Computed values

When the Si–Si oxidation reaction between the HO2⁻ anion and the Si(SiH3)2(OH)–SiH3 molecular cluster model of silicon in water (additional explicit waters: none, etchant: 1 mol/L, oxidation mechanism: stepwise) is calculated with ωB97M-V/C-PCM//B3LYP-D4 (remark: this method missed its lab check; with so few waters the separated reactants lie too high, so the etchant seems too reactive), the ΔG‡(25 °C, largest rise from reactants or any earlier minimum) is 42.6 kJ/mol and the log10 of the pseudo-first-order Eyring rate constant per bond in s⁻¹ at 25 °C and 1 mol/L etchant is 5.3. We ran r²SCAN+rVV10//rev-vdW-DF2 on the reaction NH3* → NH2* + H* on Ru(0001) precovered with 1.9 chd per nm² (1.59 nm² cell, chd: 1,3-cyclohexadiene) (remark: the same calculation in rev-vdW-DF2 missed its lab check on clean surfaces' barriers; any barrier to entering the layer is left out) and found that its transition-state energy referenced to the vapor-phase reactant is 0.32 eV. When the gas-phase reaction Se(iPr)2 → Se(iPr) + iPr is calculated with a collision-limit estimate on CCSD(T)//PBE0-D3(BJ) (remark: not checked against measurements), the upper-limit estimate of log10(k∞ / s⁻¹) at T = 200 °C is -9.1, the upper-limit estimate of log10(k∞ / s⁻¹) at T = 300 °C is -3.9 and the upper-limit estimate of log10(k∞ / s⁻¹) at T = 400 °C is -0.3. When the Sb(W) defect in 2H-tungsten disulfide is calculated with DFT-HSE06 (remark: this method missed its lab check), the E(0/−) - E_VBM is 0.26 eV and the E_CBM - E(0/−) is 1.33 eV. We ran DFT-r2SCAN on interstitial-type O defect near the boundary of non-crystalline Al2O3 on non-crystalline InGaZnO4 (2.3 Å into the amorphous Al2O3 from interface 1, bonded to 1 Al + 1 In + 1 O at charge +1, bonded to 2 Al + 1 In at charge -2) (remark: one site in one model; shallow levels aren't counted; includes a wider rearrangement of the stack; the defect moves or rebonds away from this site) and found that its equilibrium charge state for EF = E_VBM of a-InGaZnO4 is 1 e and its thermodynamically stable charge state for EF at the a-InGaZnO4 CBM is -2 e. We ran r²SCAN+rVV10//rev-vdW-DF2 on alpha-tungsten carbide (remark: not checked against measurements) and found that its heat of formation is -0.2 eV per atom. When it is measured, the formation enthalpy is -40.54 kJ/mol (298 K). When the gas-phase dissociation MoClBr4⁺ → MoClBr3 + Br⁺ is calculated with ωB97M-V//ωB97X-D3(BJ) (remark: not checked against measurements; unsure, as CCSD(T) disagrees; a ground state's spin is unsure), the energy change on dissociation at 0 K is 3.52 eV. When SiH2I2 adsorbed on a full inhibitor layer of (dimethylamino)trimethylsilane (bound by SiMe3(NMe2) + H* → SiC3H9* + C2H7N; 0.7 per nm²) on methylated amorphous SiO2 (a model of SiOCH), with 2.8 Si-CH3 and 1.4 OH per nm² (1.45 nm² cell) is calculated with HSE06-D3(BJ)//r²SCAN+rVV10 (remark: not checked against measurements; one patch of a glass that a learned potential made; the slab may have a lower form), the E_ads of the molecule (negative = bound) is -0.79 eV. We ran ωB97M-V without VV10//ωB97X-D3(BJ) on gaseous SbF4 (name: antimony tetrafluoride) and found that its dipole moment μ is 2.10 D. We ran detailed balance with unit sticking on r²SCAN+rVV10//rev-vdW-DF2 on SiF2 adsorbed on Ir(111) (remark: the same calculation in rev-vdW-DF2 missed its lab check on binding energies) and found that its log10 of the rate constant for desorption in s⁻¹ at 200 °C is -22.5, its log10 of the rate constant for desorption in s⁻¹ at 300 °C is -15.7 and its log10 of the rate constant for desorption in s⁻¹ at 400 °C is -10.9. When the P(i) defect in cubic gallium arsenide (charge state +1, free-carrier scattering neglected, defect concentration 1 × 10²⁰ cm⁻³) is calculated with HSE06 (partly with r²SCAN force constants) + T-matrix and Boltzmann transport (remark: the same calculation in r2SCAN missed its lab check on dopants that give free carriers; the defect's scattering is probably a little low; from a small supercell, whose images affect the defect strongly), the phonon thermal conductivity at 300 K including only the defect's force-constant perturbation and not its mass is 18.4 W/(m·K). When the gas-phase reaction TeCl(OEt) → TeCl + OEt is calculated with ωB97M-V//PBE0-D3(BJ) (remark: not checked against measurements; spin-orbit coupling is treated only roughly), the reaction enthalpy for bond cleavage at 298 K is 211.6 kJ/mol, the G(products) − G(reactants) at 298 K and 1 bar is 163 kJ/mol, the G(products) − G(reactants) at 500 K and 1 bar is 129 kJ/mol and the G(products) − G(reactants) at 700 K and 1 bar is 95 kJ/mol. When an O atom (neighbours Ga at 1.87 Å (which has 4 O), Ga at 1.90 Å (4 O), Zn at 2.10 Å (4 O), In at 2.38 Å (5 O); 2.35 Å from the defect) at interstitial H (charge -1; as H on metal; nearest metals In at 1.9 Å, In at 1.9 Å, Ga at 2.8 Å, Ga at 2.9 Å and In at 3.2 Å) in amorphous multicomponent oxide with In, Ga and Zn cations in a mole ratio of 4:2:3 is calculated with LAK ΔSCF on r²SCAN geometries (remark: not checked against measurements; a learned potential made the glass; usually not the lowest form at this charge; without the cell's charged background, about 0.2 eV higher per unit of positive charge), the O 1s BE shift vs. mean O BE of the defect-free film is 0.21 eV. We ran DFT-r2SCAN on amorphous Ga-Zn-O (Ga:Zn = 1:2) (remark: a learned potential made the glass) and found that its average Ga–O bond distance is 1.869 angstrom, its average Zn–O bond distance is 1.999 angstrom, its mean first-shell coordination number of Ga is 4.14, its mean first-shell coordination number of Zn is 4.07 and its mean first-shell coordination number of O is 3.51. When the gas-phase dissociative ionization e⁻ + SiH2MeCl → SiHMeCl + H⁺ + 2 e⁻ is calculated with B2GP-PLYP-D3(BJ)//ωB97X-D3(BJ) (remark: not checked against measurements), the reaction threshold energy from thermochemistry at 0 K is 17.42 eV. We ran ωB97M-V/C-PCM//B3LYP-D4 on aqueous-phase Ge–H bond breaking induced by OH⁻ in the GeH(SiH3)(OH)–H cluster representing SiGe (extra explicit waters: 3, etchant: 1 M, mechanism: associative) (remark: this method missed its lab check; the change with temperature is unreliable; rough, as its top isn't a saddle; ωB97M-V's barriers for Ge and SiGe are far above those from measured etch rates) and found that its log10 of the pseudo-first-order Eyring rate constant per bond in s⁻¹ at 80 °C and 1 mol/L etchant is -2.2.